## IrCu (space group P4/nmm), (110) surface, 7.7 Å film
HSE results
average DOS within approximately ±0.2 eV of the Fermi level: 0.654 states/eV per atom

## MoTi2Ge2 (100) surface (space group P4/mbm, #127), slab thickness = 13.2 Å
r²SCAN results
vacuum work function: 4.3 eV